Calculated properties

At the r2SCAN meta-GGA level, V2Ni3Rh3 (Pmmm) shows a real permittivity ε′ at 633 nm of -9.0 and an Im(ε) at 633 nm of 50. At the r2SCAN meta-GGA level, HfFeAl intermetallic (Imma) shows a real permittivity ε′ at 633 nm of -0.88 and an Im(ε) at 633 nm of 20. According to r2SCAN meta-GGA, Hf5ZnSn3 (P63/mcm) has a real permittivity ε′ at 633 nm of 6.4 and an Im(ε) at 633 nm of 16. According to r2SCAN meta-GGA, Ag4In (Fdd2) has a real permittivity ε′ at 633 nm of -18 and an Im(ε) at 633 nm of 19. At the r2SCAN meta-GGA level, LaPd5In2 (Immm) shows a real permittivity ε′ at 633 nm of 3.5 and an Im(ε) at 633 nm of 20. According to r2SCAN meta-GGA, Sc2NiAg (Fm-3m) has a real permittivity ε′ at 633 nm of 2.1 and an Im(ε) at 633 nm of 9.5. According to r2SCAN meta-GGA, Ca2Rh2Sn intermetallic (Immm) has a real permittivity ε′ at 633 nm of 0.97 and an Im(ε) at 633 nm of 12. At the r2SCAN meta-GGA level, RhPdSn intermetallic (P6_3/mmc) shows a real permittivity ε′ at 633 nm of -1.8 and an Im(ε) at 633 nm of 15. According to r2SCAN meta-GGA, Ag2Au8Ge (silver gold germanide) (P4/mmm) has a real permittivity ε′ at 633 nm of -15 and an Im(ε) at 633 nm of 5.9. At the r2SCAN meta-GGA level, HfZr4N6 (hafnium zirconium nitride) (Cmcm) shows a real permittivity ε′ at 633 nm of 2.5 and an Im(ε) at 633 nm of 2.9. At the r2SCAN meta-GGA level, La4O3N (Cmmm) shows a real permittivity ε′ at 633 nm of -4.1 and an Im(ε) at 633 nm of 1.4. According to r2SCAN meta-GGA, PtAuSb4 (P21/c) has a real permittivity ε′ at 633 nm of 6.3 and an Im(ε) at 633 nm of 34.